Simulation summary

Calculations on an H atom (of a hydroxyl; nearest O at 1.001 and 1.53 Å; its O has In at 2.14 Å (which has 5 O), In at 2.20 Å (6 O)) at interstitial H (charge -1; as a hydroxyl; nearest metals Ga at 2.3 Å, In at 2.3 Å, In at 2.6 Å, In at 2.9 Å and Ga at 2.9 Å) in amorphous multicomponent oxide with In, Ga and Zn cations in a mole ratio of 3:2:1 with r2SCAN (remark: such values missed their lab check, which had only other elements; a learned potential made the glass; it may ionize in a larger cell; metals trap two of the electrons, and in HSE06 such forms are almost never as stable as charge +1) yield a ²H quadrupole coupling C_Q (eQV_zz/h) of 0.183 MHz and a η (EFG) of 0.19.